First-principles data

* (0 0 1)-oriented SrGe2 surface (Pnma, #62): r2SCAN IP 3.33 eV
* (0 0 1)-oriented Ag2MgSiTe4 surface (I-42m, #121): r2SCAN IP 5.14 eV
* BaY2MgO5 (Immm), (013) surface: r2SCAN IP 5.01 eV
* (1 1 0)-oriented Sr2Ga2TaSbO10 surface (P2/c, #13): r2SCAN IP 5.03 eV
* CdAsP (Pna21), (100) surface: r2SCAN IP 4.82 eV
* Cu2CdGeTe2S2 (C2), (100) surface: r2SCAN IP 4.90 eV
* Sr2Cu2NpS5 (C2/m), (10-1) surface: r2SCAN IP 5.09 eV
* (0001)-oriented ZnGa2S4 surface (P-3m1, #164): r2SCAN+rVV10 IP 4.85 eV
* Fe2O2(TeO3) (P21/c, #14), (1 0 0)-oriented surface: r2SCAN+U IP 6.21 eV
* Li4Ca3Ge2N6 (C2/m), (010) surface: r2SCAN IP 3.28 eV
* (1 0 0)-oriented Na2HgS2 surface (Pbca, #61): r2SCAN+rVV10 IP 4.60 eV
* MgCd3Se4 (I-42m), (102) surface: r2SCAN+rVV10 IP 6.12 eV
* (0001)-oriented SrGa2Sb2O7 surface (R32, #155): r2SCAN IP 5.99 eV
* (1 0 0)-oriented Ag2SiTe2Se surface (Cmc21, #36): r2SCAN IP 5.23 eV
* (1 1 0)-oriented chalcopyrite AgAlSe2 surface: r2SCAN IP 6.08 eV
* (1 0 0)-oriented AgInSnSe4 surface (I-4, #82): r2SCAN+rVV10 IP 6.00 eV
* (10-14)-oriented ScCr(BO3)2 surface (R-3, #148): r2SCAN IP 6.23 eV
* (0001)-oriented ScInTe2 surface (R-3m, #166): r2SCAN IP 3.66 eV
* (11-20)-oriented NaCa3IrO6 surface (R-3c, #167): r2SCAN IP 3.06 eV
* (0 1 -1)-oriented BiZrO4 surface (P-1, #2): r2SCAN IP 6.08 eV
* (1 1 0)-oriented α-MnMoO4 surface (C2/m, #12): r2SCAN+U IP 5.93 eV
* (1 0 0)-oriented CaO3 surface (Aea2, #41): r2SCAN IP 4.89 eV
* (0 1 0)-oriented brownmillerite Sr2ScGaO5 surface: r2SCAN IP 5.92 eV
* (1 0 1)-oriented K2GeSe3 surface (P-1, #2): r2SCAN+rVV10 IP 4.91 eV